Formula, Symmetry, Case, Theory, Remark, Calculated band gap [eV], measured
CaIrP, I41md, "(100) surface, 8.3 Å film", vdW-DF2, -, 0.0, -
VSc2C2, C2/c, -, hybrid DFT (HSE06), -, 0.0, -
NiAl8MoTa2, P3m1, -, DFT (r2SCAN), -, 0.0, -
Sn5CdSe6, C2/m, -, hybrid DFT (HSE06), -, 0.4, -
K2NaGa3Te6, C2/m, -, hybrid DFT (HSE06), doubtful, 0.3, -
ordered In0.75Ga0.25Se0.75S0.25, Pmc2_1, "two-dimensional crystal, 2L", HISS, -, 2.3, -
BaPdGe3, I4mm, "(100) surface, 9.1 Å film", optB88-vdW, -, 0.0, -
Cs2CdPbO4, P2/m, -, hybrid DFT (HSE06), -, 2.2, -
Hf6CuTe2, -, "(10-10) film, about 13 Å thick (on the ordered crystal's own axes), with Ti for the outermost Hf", DFT (r2SCAN), -, 0.0, -
V2ZrB2, I4/mmm, "(1 0 0) surface, 10.2 Å slab", hybrid DFT (HSE06), -, 0.0, -
Nb2SnBaO8, C2/m, "(1 0 0) surface, 4.5 Å slab", vdW-DF3-opt2, -, 1.8, -
CaAuZn3, Cmcm, "(110) surface, 10.2 Å film", DFT (PBEsol), -, 0.0, -
Au3Y2Ca, P4/mmm, "(1 0 1) surface, 10.1 Å slab", HSE12s+SOC, -, 0.0, -
BaAg2GeS4, I222, "(001) surface, 15.9 Å film", DFT (LDA), -, 0.9, "bulk BaAg2GeS4 (tetragonal, I-42m): band gap = 2.02 eV"
CoPd4Ni3, P3m1, -, DFT (PBEsol), -, 0.0, -
AlPtSc, Pnma, "(0 0 1) surface, 7.5 Å slab", HSE12s+SOC, -, 0.0, -
YLaSi2O7, C2, -, r²SCANh, -, 6.2, -
Zr2HfSe3TeS2, Cm, -, r²SCAN+D3(BJ), -, 0.2, -
Sn4Bi2P, R-3m, "(10-11) surface, 11.0 Å film", hybrid DFT (HSE06), -, 0.0, -
Sc2GeTe4, P-1, "(001) surface, 6.4 Å film", HSE03+SOC, -, 0.0, -
Ru2Zr3Si4, C2/m, "(0 1 0) surface, 8.0 Å slab", hybrid DFT (HSE06), -, 0.0, -
rutile molybdenum dioxide, -, "(1 1 0) surface, 9.8 Å slab", hybrid DFT (HSE06), -, 0.0, -
Ga2CaSr2Ge2, Immm, "(0 1 0) surface, 4.6 Å slab", DFT (r2SCAN), -, 0.0, -
In3Mg4, Immm, -, DFT (PBEsol), -, 0.0, -
Co6WTaTi8, I4/mmm, -, hybrid DFT (HSE06), -, 0.0, -
Ni2CaF6, C2/m, -, DD-RSH-CAM, -, 11.2, -
InRuSc, P-62m, "(10-10) surface, 17.5 Å slab", DFT (PBEsol), -, 0.0, -
Sc4Ni6SnGe3, Pm, -, DFT (PBEsol), -, 0.0, -
WRhNi6, I4/mmm, -, hybrid DFT (HSE06), -, 0.0, -
HfZrCSi, P4/mmm, "(110) surface, 10.0 Å film", hybrid DFT (HSE06), -, 0.0, -
SrS2O6 (strontium dithionate), R3, "two-dimensional crystal, 2L", DFT (PBEsol), "doubtful: the cells may differ in a second way, such as a distortion that only some of them made, so their differences needn't come from the stated change", 5.8, -
ZnAlPS, -, "(11-20) film, about 13 Å thick (on the ordered crystal's own axes), with As for the outermost P", optB86b-vdW, -, 1.8, -